With PBE, we obtain for orthorhombic Co₂Ni₂Rh (Immm, No. 71) (remark: doubtful: it includes the strain energy of another functional's geometry) an excess enthalpy over a mechanical mixture of Immm RhCo₄ and Immm RhNi₄ of -6.308 meV/atom.